Computed values

compound; symmetry; functional; cell volume per atom [Å^3/atom]
rhombohedral Ta-Nb-In-Sn compound Ta3Nb3InSn; R3; GGA-PBE; 18.9